Simulation summary

compound, system, theory, remark, ¹¹⁵In nuclear quadrupole coupling constant (C_Q) [MHz]
amorphous InGaZnO4, "In atom (bonded to 5 O at 2.06 to 2.26 Å), defect-free, quenched sample 1", HSE06 on r2SCAN geometries, "such values missed their lab check, which had only other elements; a learned potential made the glass", 325
"In-Ga-Zn oxide (amorphous, 4:2:3 metal atomic ratio)", "In atom (bonded to 6 O; 3.13 Å from the defect) at interstitial H (charge -1; as a hydroxyl; nearest metals Zn at 2.3 Å, Zn at 2.3 Å, Zn at 2.5 Å, In at 2.7 Å and In at 3.1 Å)", LAK on r2SCAN geometries, "such values missed their lab check, which had only other elements; a learned potential made the glass; it may ionize in a larger cell; metals trap two of the electrons, and in HSE06 such forms are almost never as stable as charge +1", 215